Calculated properties

Q: What does DFT-r2SCAN give for an In atom (bonded to 6 O; 2.65 Å from the defect) at interstitial H (charge +1; as a hydroxyl; nearest metals Zn at 2.5 Å, Zn at 2.5 Å, Ga at 2.5 Å, In at 2.7 Å and In at 3.2 Å) in amorphous In-Ga-Zn-O (In:Ga:Zn = 2:1:2) (remark: such values missed their lab check, which had only other elements; a learned potential made the glass)?
A: The quadrupole coupling C_Q of ¹¹⁵In is -129 MHz and the field-gradient asymmetry η is 0.83.

Q: What does rev-vdW-DF2//r2SCAN+rVV10 give for the reaction N-H* + B2H6 → N-B2H5* + H2 (first ligand exchange) on β-Si3N4(0001) with 6.0 surface NH2 and 6.0 surface NH species per square nanometre (1.50 nm² cell) (remark: r2SCAN+rVV10 missed its lab check on barriers; a higher saddle may lie on the way; other bonds change too; the saddle covers only a later part of the step; the saddle covers only part of the step)?
A: The reverse barrier (from the adsorbed products) is 1.64 eV.

Task: estimate the optB88-vdW//rev-vdW-DF2 result for the reaction Ti(N(CH3)2)3Cp(g) + 2/3 Si3H8(g) → TiSi2(s) + CpH(g) + 3 CH3NCH2(g) + 11/3 H2(g) (remark: this method missed its lab check, putting depositions too far uphill).
Answer: electronic reaction energy 4.25 eV, reaction free energy with each gas at 1 bar (200 °C) -0.12 eV, reaction free energy with each gas at 1 bar (300 °C) -0.91 eV and reaction free energy with each gas at 1 bar (400 °C) -1.70 eV

Task: estimate the DFT (LDA) result for a parallel bilayer of CdI2-type ZnI2 in AbC CaB stacking (sites lettered from the bottom, anions in capitals) (remark: not checked against measurements).
Answer: energy relative to AbC AbC stacking 61.35 meV per unit cell and interlayer spacing between the facing atomic planes 4.109 Å

Task: estimate the r2SCAN on HSE06 geometries result for Mg on Si's site next to interstitial O in 4H-SiC in P63mc (4H polytype, charge +1, spin 1/2, on the quasi-cubic site of Si, about C1 symmetry, nucleus: O with 1 C at 1.31 Å, 1 Si at 1.70 Å and 1 Mg at 1.99 Å, part of the defect, 2.96 Å from the atom with the most spin) (remark: rough, as it's sensitive to the k-mesh; in a test radical the isotropic part was over 25% off the all-electron value).
Answer: isotropic ¹⁷O hyperfine coupling a 4.57 MHz and axial ¹⁷O hyperfine coupling b (A∥ = a + 2b) -2.02 MHz

Task: estimate the r2SCAN on r2SCAN+rVV10 geometries result for a Mo atom (in C12H31MoN4, which has no bond to the surface; bonded to 4 N) of reacted Mo(NtBu)2(NMe2)2 (turned into C12H31MoN4 (with H from the slab, with no bond to the surface)) on Ru(0001), with a full layer of H in fcc hollows (coverage 0.63 per nm²) (remark: other products may be lower).
Answer: Bader charge of Mo (ground state) 2.16 e

Q: What does rev-vdW-DF2 give for WOF4* + Si* → WOF3* + SiF* at the Si-terminated (112) facet of tetragonal WSi2 with 14.5 Si per nm² already preadsorbed (1.24 nm² cell) (remark: the surface itself rearranges; the layer rearranges into a higher form than its reference, and a lower one may exist; the search may have missed a lower arrangement of the layer)?
A: The W-F distance in the transition state (breaking bond) is 2.07 Å, the F-Si distance in the transition state (forming bond) is 1.95 Å, the magnitude of the transition state's imaginary frequency (rigid slab) is 63 cm-1, the net Bader charge on the adsorbate in the transition state is -0.11 e and the zero-point correction to the forward barrier is -0.03 eV.

Task: estimate the HSE06 on r2SCAN geometries result for an O atom (bonded to 1 In and 2 Ga; to 2 In and 2 Ga without the defect; 1.96 Å from the defect) at an O vacancy (charge +2; the missing O was bonded to 1 In, 2 Ga and 1 Zn; nearest metals Zn at 2.4 Å, Ga at 2.5 Å, In at 2.8 Å, Ga at 2.9 Å and Ga at 3.5 Å) in amorphous In-Ga-Zn-O (In:Ga:Zn = 3:2:1) (remark: such values missed their lab check; a learned potential made the glass).
Answer: quadrupole coupling C_Q of ¹⁷O 4.78 MHz